gas-phase reaction Sr(OMe)2 → Sr(OMe) + OMe by ωB97M(2)//PBE0-D3(BJ) (remark: not checked against measurements) → bond strength as the dissociation enthalpy at T = 298 K 369.1 kJ/mol